First-principles data

Ba at the In position (Ba_In) in InAs (indium arsenide) was studied in r2SCAN+rVV10, where its Ba–As nearest-neighbour bond length for charge +1 equals 3.04 angstrom, its distance of the Ba atom from the lattice site, charge +1 equals 1.38 angstrom, its Ba–As nearest-neighbour bond length for charge 0 equals 2.99 angstrom and its distance of the Ba atom from the lattice site, charge 0 equals 1.29 angstrom.